Computed values

When monoclinic Li3Mg2RuO6 (lithium magnesium ruthenium oxide) [C2/m] is calculated with r2SCAN, the formation energy is -2.20 eV/atom.

We ran PBE on triclinic Lu4Ta2O11 (lutetium tantalum oxide) [P-1] and found that its formation energy is -3.28 eV/atom.

We ran G₀W₀@r²SCAN on spinel Y2CdSe4 and found that its least direct gap by G0W0 from r2SCAN is 2.02 eV and its excess of the least direct gap over the band gap by G0W0 from r2SCAN is 0.00 eV.

When monoclinic Lu4MnNi3Si4 (lutetium manganese nickel silicide) [P2_1/m] is calculated with LDA, the density is 9.54 g/cm³ and the states at Fermi level is 0.61 per eV per atom.

We ran rev-vdW-DF2 on orthorhombic Lu2H2TeSe [Pmc2_1] and found that its magnetic moment is 0.00 μB/atom.

We ran PBE on hexagonal intermetallic LuPt [P6_3/mmc] and found that its magnetic moment is 0.00 μB/atom.

When cubic Ba2CaUO6 (barium calcium uranium oxide) [Fm-3m] is calculated with r²SCAN+U, the shear modulus is 54 GPa and the Young's modulus is 138 GPa.

When orthorhombic LuAsO3 [Pnma] is calculated with r²SCAN+rVV10, the density is 7.60 g/cm³, the energy above competing phases is 70 meV/atom and the cohesive energy is 5.85 eV/atom.

We ran r²SCAN+rVV10 on tetragonal MoO3 (molybdenum(VI) oxide) [P4/nmm] and found that its density is 4.26 g/cm³, its energy above competing phases is 40 meV/atom and its cohesive energy is 5.69 eV/atom. In the lab, MoO3 (orthorhombic, Pnma) shows a density of 4.71 g/cm³ and a cohesive energy of 2136 kJ/mol (atomization energy at 0 K).

When monoclinic Na2CuFeO4 (sodium copper iron oxide) [C2/m] is calculated with PBE+U, the density is 4.40 g/cm³.

When the hexagonal intermetallic ScMgTl (11-20) surface [P6_3/mmc] is calculated with r2SCAN, the surface energy is 0.98 J/m2.

We ran an optimally tuned hybrid (PBE-based) on cubic Ca2NF (calcium nitride fluoride) [Fd-3m] and found that its calculated excess of the least direct gap over the band gap, by the optimally tuned hybrid is 0.00 eV, its tuned share of exact exchange at short range is 20.3 % and its spread of the Wannier function that it's tuned on is 2.00 Å².

We ran rev-vdW-DF2 on trigonal HgCl2 (mercury(II) chloride) [P-3m1] and found that its calculated band gap is 1.86 eV. In experiments on HgCl2 (Pnma), the band gap is 4.4 eV.

We ran r2SCAN on monoclinic CaFe2O2S2 [C2/c] and found that its volume is 19.2 Å³/atom.

We ran PBE on hexagonal Sc2O2S (scandium oxysulfide) [P6_3/mmc] and found that its density is 3.73 g/cm³, its energy above competing phases is -25 meV/atom and its cohesive energy is 6.54 eV/atom.

We ran PBE force theorem, Monte Carlo on tetragonal Mn2Co4GaAs (manganese cobalt gallium arsenide) [P4/mmm] (transition: Curie) and found that its Curie temperature by the force theorem is 919 K.

When tetragonal KCuSe (potassium copper selenide) [I4/m] is calculated with r2SCAN, the calculated least direct gap is 0.13 eV.

When TiWGeC [P63mc] is calculated with r2SCAN, the magnetic moment is 0.00 μB/atom.

When monoclinic NaH2BCO5 [P2_1] is calculated with r²SCAN+rVV10, the density is 2.30 g/cm³, the energy above competing phases is 27 meV/atom and the cohesive energy is 5.17 eV/atom.

We ran PBE on ordered chalcopyrite zinc tin phosphide and found that its magnetic moment is 0.00 μB/atom.

When trigonal ZnMn2O3 (zinc manganese oxide) [P-3m1] is calculated with HSE06, the volume is 10.5 Å³/atom.

When VTcF6 [R-3] is calculated with r²SCAN+U, the largest atomic moment is 2.10 μB, the magnetisation is 0.00 T and the lead of parallel spins over the best other order is -108 meV per magnetic atom.

We ran r2SCAN on monoclinic BiThO2F3 [P2_1/m] and found that its magnetic moment is 0.00 μB/atom.

We ran r2SCAN on monoclinic Na2ZnO2 (sodium zinc oxide) [P2_1/c] and found that its volume is 13.4 Å³/atom.